At the DFT-r2SCAN level, Sr$_2$Mo$_2$O$_5$ (Cmmm, #65) shows a heat of formation of -2.41 eV/atom.